Calculated properties

bare W(110) versus amorphous Si₃N₄ with 4.3 NH₂ and 4.3 NH per nm², initial uptake of HfCl4 after the inhibitor iodoethane (100 Pa; a layer with a one-molecule gap in each cell wherever it stays), p_precursor = 10 Pa by transition-state theory on rev-vdW-DF2//r2SCAN+rVV10 (no better than guessing on published processes) (remark: this method missed its lab check on sticking probabilities; first steps on ideal surfaces, not a film's selectivity; one patch of a glass that a learned potential made; the limits are for a further step that takes 1 s or no time; the slab has a lower form; this approach missed its lab check on selectivity; uptake on Si3N4 may be too high; uptake on W(110) may be too high) → lower bound on the orders of magnitude by which uptake is faster on W(110) than on Si₃N₄ at 350 °C -2.7, upper limit of the common logarithm of the uptake rate on W(110) divided by that on Si₃N₄, 350 °C 0.0